Calculated properties

clean TiN(100), surface Ti atom (bonded to 5 N, and to I of the adsorbate; 0.1 Å below the adsorbate-free surface's top heavy atom; one of 2 alike) beside the adsorbed product of the step SiH2I2 → SiH2I* + I*, adsorbate coverage of 0.86 per nm²
functional: RPBE ΔSCF on r2SCAN+rVV10 geometries
remark: its lab check passed, but had no case like this; the program warned about the relaxation's electronic state; its calibration, in a metal, may not carry over; the product may have lower forms
E_B(Ti 2p3/2) (E_F = 0, calibrated to one experimental line): 454.92 eV

gas-phase reaction Ta(NH2)3Cl2 + NH3 → Ta(NH2)4Cl + HCl
functional: transition-state theory with Eckart tunneling on CCSD(T)//ωB97X-D3(BJ)
remark: the same calculation in ωB97M-V missed its lab check on rates; its basis overbinds saddles with such heavy atoms, so the barrier is probably too low
common logarithm of the high-pressure limiting rate coefficient in cm³ molecule⁻¹ s⁻¹ at 100 °C: -19.8
common logarithm of the high-pressure limiting rate coefficient in cm³ molecule⁻¹ s⁻¹ at 200 °C: -18.5
common logarithm of the high-pressure limiting rate coefficient in cm³ molecule⁻¹ s⁻¹ at 300 °C: -17.6
common logarithm of the high-pressure limiting rate coefficient in cm³ molecule⁻¹ s⁻¹ at 400 °C: -16.9

ligand-exchange intermediate for Ti(CH3)2Cl2(g) + Al(CH3)3(g) → Ti(CH3)3Cl(g) + Al(CH3)2Cl(g), in the singlet state, with the new bonds and those yet to be cleaved
functional: r2SCAN-D4//ωB97X-D3(BJ)
remark: not checked against measurements
relative enthalpy at 298 K (vs. separated reactants): -28.4 kJ mol⁻¹

uncovered (0001) face of ruthenium, band of the skeletal bend at CH bonded to two C and Ru (mixed with the bend of CH bonded to two C and Ru; skeletal bend at Ru bonded to two C and 9 Ru; the higher in wavenumber of 2 such; one mode per cell) at the reacting site after the step C5H5* → C5H4* + H* (earlier: Cp is adsorbed alone), cell area 1.0 nm²
functional: rev-vdW-DF2
remark: not checked against measurements; the product may have lower forms
absolute IR intensity A per cell (E-field perpendicular to the surface): 0.0 km/mol

amorphous In-Ga-O with In:Ga = 1:2, O atom (bonded to 1 In and 2 Ga; 3.89 Å from the defect) at an O vacancy holding one H (charge -1; as H on metal; the missing O was bonded to 3 Ga; nearest metals Ga at 1.9 Å, Ga at 2.1 Å, Ga at 2.4 Å, Ga at 2.7 Å and Ga at 3.4 Å)
functional: r2SCAN
remark: not checked against measurements; a learned potential made the glass; it may ionize in a larger cell; metals trap two of the electrons, and in HSE06 such forms are almost never as stable as charge +1; without the cell's charged background, about 0.2 eV higher per unit of positive charge; with the core hole its sign may differ
ΔE_B(O 1s, initial state) with respect to the pristine-film O average: -0.72 eV
initial-state ΔBE(O 1s) vs. the same atom without the defect: -0.40 eV

OH-terminated α-cristobalite SiO2(101) bearing 4.9 single Si–OH groups per square nanometer, F atom (in C5HCuF6O2; bonded to C; one of 6 alike) of the adsorbed product of the step O-H* + Cu(hfac)2 → O-Cu(hfac)* + Hhfac, adsorbate coverage of 0.61 per nm²
functional: PBEsol ΔSCF on r2SCAN+rVV10 geometries
remark: not checked against measurements; the product may have lower forms
E_B(F 1s) − E_B(F 1s, F bonded to H in HF gas): -0.21 eV

(2×2)-O_fcc/Ir(111) at θ_O = 0.25, F atom (bonded to Ta; F-Ta 1.88 Å) of intact adsorbed TaF5, adsorbate coverage of 0.98 per nm²
functional: RPBE ΔSCF on r2SCAN+rVV10 geometries
remark: not checked against measurements; a bond of the surface opens
ΔE_B(F 1s) + Φ(adsorbate-free surface), relative to the average over 5 F bonded to Ta in gaseous TaF5: -3.84 eV

tetragonal Mo1 Si2 (I4/mmm), brittle cleavage on a (001) plane containing an interstitial carbon layer, C11b-type structure, C coverage 2.44 nm⁻² (1 per 4 in-plane primitive cells), neutral supercell, cut across a 1.33 Å interplanar gap, both faces Si-terminated
functional: r2SCAN+rVV10 on r2SCAN geometries
remark: not checked against measurements
change in the work of rigid separation from the pure host value, per carbon atom: -2.93 eV
critical stress σ_c for rigid cleavage, estimated at the r²SCAN peak-stress opening: 31.4 GPa
relative change in cohesive strength vs. the pure crystal (estimated at the r2SCAN peak-stress separation): -13.6 %